Computed values

We ran PBE0-D3(BJ) on the gas-phase reaction PH2(OtBu) → PH2 + OtBu and found that its length of the P-O bond to the dissociating ligand before dissociation is 1.629 Å, its summed Wiberg-Mayer bond order to the departing ligand is 0.88, its relaxed bond stiffness (inverse compliance) of the bond being cleaved is 439 N/m, its total Bader charge of the departing ligand in the reactant complex is -0.76 e and its bond snapping energy (electronic, unrelaxed fragments) is 337 kJ mol⁻¹.